When NaCl-type BaSe (ε_[111] = -3%, uniaxial) is calculated with PBEsol, the total energy per atom referenced to zero strain is 4.097 meV/atom and the tension-positive uniaxial stress is -1.150 GPa.

We ran MACE-MPA-0 (machine-learned potential) on zinc-blende ZnS (F-43m) (+2% (001) biaxial strain) and found that its total energy per atom referenced to zero strain is 3.772 meV/atom and its average in-plane stress (tensile positive) is 1.495 GPa.

When rock-salt TiN (Fm-3m) (-1% uniaxial strain along [111]) is calculated with MEAM (force field), the total energy per atom referenced to zero strain is 1.392 meV/atom and the tension-positive uniaxial stress is -4.673 GPa.

When GeSiC2 (P-6m2) (sheared by +2.25% between the [11-20] and [0001] axes) is calculated with MACE-MPA-0+D3(BJ) (machine-learned potential) (remark: doubtful: it relaxed to a cell whose proportions differ from the given one's by over 8%), the total energy per atom referenced to zero strain is -0.049 meV/atom and the shear stress σ_s is -0.032 GPa.

When C15 HfZn2 (+0.8% (001) biaxial strain) is calculated with PET-OMat-S (machine-learned potential), the total energy per atom referenced to zero strain is 1.324 meV/atom and the average in-plane stress (tensile positive) is 1.587 GPa.

We ran PET-OMat-S (machine-learned potential) on GaBP2 (P3m1) ((0001) in-plane biaxial strain of +3.6%, no out-of-plane cell relaxation) and found that its total energy per atom referenced to zero strain is 28.27 meV/atom and its average in-plane stress (tensile positive) is 7.386 GPa.

When Ga3NP2 (I-4m2) (-0.75% biaxial strain in the (001) plane) is calculated with PET-OMat-S (machine-learned potential), the total energy per atom referenced to zero strain is 1.011 meV/atom and the average in-plane stress (tensile positive) is -1.221 GPa.

We ran rigid-ion Morse (force field) on layered α-LiAlO2 ((11-20) in-plane biaxial strain of +1.6%, no out-of-plane cell relaxation) and found that its total energy per atom referenced to zero strain is 5.166 meV/atom and its average in-plane stress (tensile positive) is 6.227 GPa.